Calculated properties

When Ti substituting for Ta (site 1 of 2) in Ta4W5Mo (P4/mmm) (1 in 16) is calculated with MACE-MPA-0 (machine-learned potential), the substitutional energy is 0.35 eV.